{"formula": "Hf4ZrTiN4", "sg": "P2/m, no. 10", "xc": "DFT (r2SCAN)", "density [g/cm³]": 11.14, "mean distance to the nearest neighbour [Å]": 2.230, "lattice constant a [Å]": 5.530, "lattice constant b [Å]": 3.191, "lattice constant c [Å]": 7.897, "β of the conventional cell [°]": 103.5}